First-principles data

formula & system & theory & remark & a_iso (51V, atom with the most spin, q = 0) [MHz] \\
\hline
V on Si's site with added H near the interface of nitrided SiO2 on the polar faces of 4H-SiC & d = 3.1 Å into 4H-SiC, interface 1, 4H-SiC (0001) (Si face)/nitrided SiO2 & hybrid DFT (HSE06) & one site in one model; this method missed its lab check & -172.3 \\